When the B–Ti pair (neutral atoms, isolated) (lowest-energy electronic solution found, classical scattering integral over the repulsive part of the pair potential, energy as ECM) is calculated with scalar-relativistic LDA (remark: not checked against measurements), the momentum-transfer cross section at 100 eV is 1.80 Å², the momentum-transfer cross section at 300 eV is 1.01 Å², the momentum-transfer cross section at 1000 eV is 0.416 Å² and the momentum-transfer cross section at 3000 eV is 0.162 Å².
We ran scalar-relativistic MP2 on the Cd–Hg pair (neutral atoms, isolated) (lowest-energy electronic solution found, classical scattering integral over the repulsive part of the pair potential, energy as ECM) (remark: not checked against measurements) and found that its momentum-transfer cross section at 100 eV is 5.87 Å² and its momentum-transfer cross section at 300 eV is 3.82 Å².